{"formula": "Al7InN8", "sg": "No. 8", "case": "ruthenium substituting for aluminum (RuAl), alloy with ordered site occupancy, 4b crystallographic site with 4 adjacent nitrogen atoms, 1.90 Å away on average", "xc": "r2SCAN meta-GGA", "remark": "the spin is unsure", "number of unpaired electrons (q = +3)": 2, "number of unpaired electrons (q = +2)": 1, "number of unpaired electrons (q = +1)": 0.0, "number of unpaired electrons (q = 0)": 1, "number of unpaired electrons (q = -2)": 3, "on-site magnetic moment of Ru in the +3 charge state, integrated over the PAW sphere [μB]": 1.08}
{"formula": "sellaite (F2Mg)", "case": "phosphorus substituting for fluorine (PF)", "xc": "r2SCAN meta-GGA", "remark": "the spin is unsure", "number of unpaired electrons (q = -2)": 0.0, "on-site magnetic moment of P in the +3 charge state, integrated over the PAW sphere [μB]": 0.42, "on-site magnetic moment of P in the +1 charge state, integrated over the PAW sphere [μB]": 0.41, "on-site magnetic moment of P in the 0 charge state, integrated over the PAW sphere [μB]": 0.79, "on-site magnetic moment of P in the -1 charge state, integrated over the PAW sphere [μB]": 0.36}
{"formula": "t-O2Zr", "case": "interstitial magnesium atom (Mg_i)", "xc": "r2SCAN meta-GGA", "remark": "a lower state may be missing", "number of unpaired electrons (q = +2)": 0.0, "number of unpaired electrons (q = +1)": 1}
{"formula": "wurtzite AlN", "sg": "No. 186", "case": "interstitial oxygen atom (O_i)", "xc": "r2SCAN meta-GGA", "remark": "the spin is unsure; a lower state may be missing", "number of unpaired electrons (q = +1)": 1, "number of unpaired electrons (q = 0)": 0.0, "number of unpaired electrons (q = -2)": 0.0, "on-site magnetic moment of O in the +1 charge state, integrated over the PAW sphere [μB]": 0.09}
{"formula": "hawleyite (CdS)", "case": "carbon substituting for cadmium (CCd)", "xc": "r2SCAN meta-GGA", "number of unpaired electrons (q = +2)": 0.0, "number of unpaired electrons (q = +1)": 1, "number of unpaired electrons (q = 0)": 0.0, "on-site magnetic moment of C in the +1 charge state, integrated over the PAW sphere [μB]": 0.40}
{"formula": "Al7N8Sc", "sg": "No. 8", "case": "silver substituting for scandium (AgSc), alloy with an ordered atomic arrangement", "xc": "r2SCAN meta-GGA", "remark": "the spin is unsure", "number of unpaired electrons (q = +2)": 2, "number of unpaired electrons (q = +1)": 3, "number of unpaired electrons (q = 0)": 2, "number of unpaired electrons (q = -1)": 1, "number of unpaired electrons (q = -2)": 0.0, "on-site magnetic moment of Ag in the +2 charge state, integrated over the PAW sphere [μB]": 0.36}
{"formula": "zincblende GeSi", "sg": "No. 216", "case": "chromium substituting for germanium (CrGe)", "xc": "r2SCAN meta-GGA", "number of unpaired electrons (q = 0)": 2, "number of unpaired electrons (q = -1)": 3, "on-site magnetic moment of Cr in the 0 charge state, integrated over the PAW sphere [μB]": 2.55, "on-site magnetic moment of Cr in the -1 charge state, integrated over the PAW sphere [μB]": 2.74}
{"formula": "rhombohedral GeTe", "case": "interstitial silicon atom (Si_i)", "xc": "r²SCAN+rVV10", "remark": "the spin is unsure; a lower state may be missing; the guest may have taken a host atom's site", "number of unpaired electrons (q = +2)": 0.0}
{"formula": "rutile O2Ti", "sg": "No. 136", "case": "interstitial tantalum atom (Ta_i)", "xc": "r2SCAN meta-GGA", "remark": "the spin is unsure; a lower state may be missing", "number of unpaired electrons (q = +4)": 1}
{"formula": "B4C", "sg": "No. 8", "case": "interstitial titanium atom (Ti_i)", "xc": "r2SCAN meta-GGA", "remark": "the spin is unsure; a lower state may be missing", "number of unpaired electrons (q = +4)": 0.0, "number of unpaired electrons (q = +3)": 1, "number of unpaired electrons (q = +2)": 0.0, "number of unpaired electrons (q = +1)": 1, "number of unpaired electrons (q = -1)": 1, "number of unpaired electrons (q = -2)": 0.0}
{"formula": "periclase (MgO)", "case": "interstitial nitrogen atom (N_i)", "xc": "r2SCAN meta-GGA", "remark": "the spin is unsure; a lower state may be missing; the guest may have taken a host atom's site", "number of unpaired electrons (q = -3)": 0.0}
{"formula": "β-Si3N4", "sg": "P63/m", "case": "Cr on Si's site", "xc": "r2SCAN meta-GGA", "number of unpaired electrons (q = +1)": 1, "number of unpaired electrons (q = 0)": 2, "number of unpaired electrons (q = -1)": 3, "number of unpaired electrons (q = -2)": 4, "on-site magnetic moment of Cr in the +1 charge state, integrated over the PAW sphere [μB]": 1.06, "on-site magnetic moment of Cr in the 0 charge state, integrated over the PAW sphere [μB]": 1.77}
{"formula": "ceria (CeO2)", "case": "interstitial ruthenium atom (Ru_i)", "xc": "r2SCAN meta-GGA", "remark": "the spin is unsure; a lower state may be missing", "number of unpaired electrons (q = +4)": 0.0, "number of unpaired electrons (q = +3)": 1, "number of unpaired electrons (q = +2)": 0.0, "on-site magnetic moment of Ru in the +3 charge state, integrated over the PAW sphere [μB]": 0.76}
{"formula": "Al7BN8", "sg": "No. 8", "case": "zirconium substituting for aluminum (ZrAl), alloy with ordered site occupancy, 4b crystallographic site with 4 adjacent nitrogen atoms, 1.90 Å away on average", "xc": "r2SCAN meta-GGA", "remark": "the spin is unsure", "number of unpaired electrons (q = +1)": 0.0, "number of unpaired electrons (q = 0)": 1, "number of unpaired electrons (q = -1)": 0.0, "on-site magnetic moment of Zr in the 0 charge state, integrated over the PAW sphere [μB]": 0.27}
{"formula": "alpha-quartz O2Si", "case": "phosphorus substituting for oxygen (PO)", "xc": "r2SCAN meta-GGA", "number of unpaired electrons (q = +3)": 0.0, "number of unpaired electrons (q = +2)": 1, "number of unpaired electrons (q = +1)": 0.0, "number of unpaired electrons (q = 0)": 1, "number of unpaired electrons (q = -1)": 0.0}
{"formula": "zincblende AsB", "case": "molybdenum substituting for boron (MoB)", "xc": "r2SCAN meta-GGA", "remark": "the spin is unsure", "number of unpaired electrons (q = +1)": 2, "number of unpaired electrons (q = 0)": 1, "number of unpaired electrons (q = -1)": 0.0, "on-site magnetic moment of Mo in the +1 charge state, integrated over the PAW sphere [μB]": 1.68, "on-site magnetic moment of Mo in the 0 charge state, integrated over the PAW sphere [μB]": 0.82}
{"formula": "ferroelectric orthorhombic HfO2", "case": "iridium substituting for hafnium (IrHf)", "xc": "r2SCAN meta-GGA", "remark": "the spin is unsure", "number of unpaired electrons (q = +3)": 2, "number of unpaired electrons (q = +2)": 3, "number of unpaired electrons (q = 0)": 1, "number of unpaired electrons (q = -1)": 0.0, "number of unpaired electrons (q = -3)": 0.0, "on-site magnetic moment of Ir in the +3 charge state, integrated over the PAW sphere [μB]": 0.87}
{"formula": "trigonal FOY", "case": "interstitial nitrogen atom (N_i)", "xc": "r2SCAN meta-GGA", "remark": "the spin is unsure; a lower state may be missing; the guest may have taken a host atom's site", "number of unpaired electrons (q = -3)": 0.0}
{"formula": "B-O5Ta2", "sg": "No. 15", "case": "nitrogen substituting for oxygen (NO), 8f site, 2-fold Ta coordination, ⟨d⟩ = 1.92 Å", "xc": "r2SCAN meta-GGA", "number of unpaired electrons (q = +5)": 0.0, "number of unpaired electrons (q = +3)": 0.0, "number of unpaired electrons (q = +2)": 1, "number of unpaired electrons (q = +1)": 0.0, "number of unpaired electrons (q = -1)": 0.0}
{"formula": "Cu2O", "sg": "Pn-3m", "case": "interstitial Ru", "xc": "r2SCAN meta-GGA", "remark": "the spin is unsure; a lower state may be missing", "number of unpaired electrons (q = -1)": 1, "on-site magnetic moment of Ru in the -1 charge state, integrated over the PAW sphere [μB]": 0.77}
{"formula": "tellurantimony (Sb2Te3)", "case": "iron substituting for antimony (FeSb)", "xc": "r²SCAN+rVV10", "number of unpaired electrons (q = 0)": 5, "number of unpaired electrons (q = -1)": 4, "on-site magnetic moment of Fe in the 0 charge state, integrated over the PAW sphere [μB]": 3.50, "on-site magnetic moment of Fe in the -1 charge state, integrated over the PAW sphere [μB]": 3.33}
{"formula": "diamond cubic Si", "sg": "Fd-3m", "case": "S on Si's site", "xc": "r2SCAN meta-GGA", "number of unpaired electrons (q = +2)": 0.0, "number of unpaired electrons (q = +1)": 1, "number of unpaired electrons (q = 0)": 0.0, "on-site magnetic moment of S in the +1 charge state, integrated over the PAW sphere [μB]": 0.07}
{"formula": "GeSi3", "sg": "No. 115", "case": "platinum substituting for germanium (PtGe), alloy with an ordered atomic arrangement", "xc": "r2SCAN meta-GGA", "remark": "the spin is unsure", "number of unpaired electrons (q = +1)": 1, "number of unpaired electrons (q = 0)": 0.0, "number of unpaired electrons (q = -1)": 1, "on-site magnetic moment of Pt in the +1 charge state, integrated over the PAW sphere [μB]": 0.17, "on-site magnetic moment of Pt in the -1 charge state, integrated over the PAW sphere [μB]": 0.17}
{"formula": "alpha-Al2O3", "sg": "R-3c", "case": "interstitial Pd", "xc": "r2SCAN meta-GGA", "remark": "the spin is unsure; a lower state may be missing; the guest may have taken a host atom's site", "number of unpaired electrons (q = +4)": 0.0, "number of unpaired electrons (q = +3)": 1, "on-site magnetic moment of Pd in the +3 charge state, integrated over the PAW sphere [μB]": 0.61}